{"compound": "CH3OH(ads) → CH2OH(ads) + H(ads) on Rh(211) at a Cl precoverage of 5.6 nm⁻²", "system": "surface cell area 1.07 nm²", "method": "optB88-vdW//rev-vdW-DF2", "remark": "the same calculation in rev-vdW-DF2 missed its lab check on clean surfaces' barriers; the barrier may be too high, as the path starts above the reactants' lowest state", "forward barrier Ea,fwd, referenced to the adsorbed reactant [eV]": 0.91, "reverse Ea relative to isolated adsorbed products [eV]": 0.61, "transition-state energy relative to that on the clean surface, both referenced to the gas phase [eV]": 0.35}
{"compound": "amorphous In-Ga-Zn oxide (In:Ga:Zn = 3:1:2)", "system": "Ga atom (bonded to 4 O; 3.88 Å from the defect) at an O vacancy with one H 3.6 Å away (charge -1; as H on metal; the missing O was bonded to 3 In and 1 Ga; the metals nearest to the vacant site are Zn at 1.5 Å, Ga at 1.6 Å, In at 2.5 Å, Zn at 2.8 Å and Zn at 3.5 Å)", "method": "r2SCAN meta-GGA", "remark": "not checked against measurements; a learned potential made the glass; it may ionize in a larger cell; metals trap two of the electrons, and in HSE06 such forms are almost never as stable as charge +1; without the cell's charged background, about 0.2 eV higher per unit of positive charge; with the core hole its sign may differ", "initial-state Ga 1s core-level binding energy shift relative to the Ga average in the defect-free film [eV]": -0.13, "ΔEB(Ga 1s, initial state) with respect to the same site in the defect-free cell [eV]": -0.13}
{"compound": "HF-induced splitting of Ti(OH)3-OTi(OH)3 (TiO2 model cluster) at its Ti–O bond under aqueous conditions", "system": "extra explicit waters: 4, etchant: 1 M, path: new group binds to the metal first", "method": "ωB97M-V/C-PCM//B3LYP-D4", "remark": "this method missed its lab check; the change with temperature is unreliable; the metal has fewer neighbors than in many solids, so may react far more easily than its film; the metal may hold too few waters; ωB97M-V's barriers on metals are below measured ones; forms with a further bridge, which can be much lower, were left out", "per-bond log10 TST rate (rate in s⁻¹) for 1 M etchant at T = 80 °C": 5.0}
{"compound": "Ga vacancy near the Al2O3/In0.5Ga0.5As(001) (As-terminated) interface", "system": "2.4 Å deep in In0.5Ga0.5As, measured from interface 1 (upper As-terminated (001) face of In0.5Ga0.5As against Al2O3), 4 As neighbours", "method": "TASK", "remark": "one site in one model; the defect moves or rebonds away from this site; includes a wider rearrangement of the stack; not converged with the cell's size; the same calculation in HSE06 missed its lab check", "defect transition level (+1/-1) above EV of In0.5Ga0.5As [eV]": 0.10}
{"compound": "amorphous In-Zn-O with In:Zn = 1:5", "system": "Zn atom (bonded to 4 O; 3.31 Å from the defect) at an O vacancy (charge +2; the missing O was bonded to 4 Zn; nearest metals Zn at 1.7 Å, Zn at 2.4 Å, Zn at 2.7 Å, Zn at 2.9 Å and In at 3.1 Å)", "method": "LAK on r²SCAN geometries", "remark": "such values missed their lab check; a learned potential made the glass; includes a lasting rearrangement of the glass", "⁶⁷Zn NMR quadrupolar coupling parameter C_Q [MHz]": -23.3}
{"compound": "β-Si3N4", "system": "Al incorporated on the Si sublattice complexed with Al incorporated on the Si sublattice (Al_{Si}–Al_{Si}), charge -1, spin 1/2, about Cs symmetry, nucleus: Si with 4 N at 1.72 to 1.73 Å, 1.73 Å from the atom with the most spin", "method": "PBEsol on HSE06 geometries", "remark": "the isotropic part lacks core polarization", "²⁹Si a_iso [MHz]": 22.1, "axial spin-dipolar term b of the ²⁹Si A-tensor (A∥ = a_iso + 2b) [MHz]": 0.46}
{"compound": "polar orthorhombic (Pca21) HfO2 with Y on 6.25% of the cation sites and H on 3.12% of the anion sites", "system": "stress-free, one quasi-random Hf30Y2O62H2 cell, uniform polarization reversal with the polar and spacer layers swapping roles", "method": "DFT (PBEsol)", "remark": "not checked against measurements", "energy of the switched state referenced to the as-built state, dopants staying on the same sites [meV per formula unit]": 23.1, "Psp (half the switching charge along c) [μC cm⁻²]": 51.4}
{"compound": "amorphous Al2O3 on monolayer MoS2", "system": "Al atom (bonded to 4 O at 1.71 to 1.86 Å; 1.7 Å from the defect's centre; 1.9 Å into the amorphous Al2O3 from the interface) at an O dangling bond (backed by two Al) (charge -1; 1.6 Å into the amorphous Al2O3 from the interface) in a stack", "method": "PBEsol ΔSCF on HSE06+D3(BJ) geometries", "remark": "atoms' shifts narrowly missed their lab check; one small model of the interface; the frozen core made Al's shifts 12% off in test molecules", "XPS binding-energy shift of Al 2p from the same atom's defect-free value [eV]": -1.36, "Al 2p initial-state shift referenced to the same atom without the defect [eV]": -1.32, "final-state relaxation contribution to the Al 2p BE shift vs. the same atom with no defect [eV]": -0.04}